Calculated properties

- MnP-type NiSi (101) twin boundary with W in place of Si, 0.99 solutes per nm² of boundary: RPBE (remark: not checked against measurements; a lower structure may exist) segregation energy from the same sort of site in bulk NiSi (negative if bound) (most stable site) -1.17 eV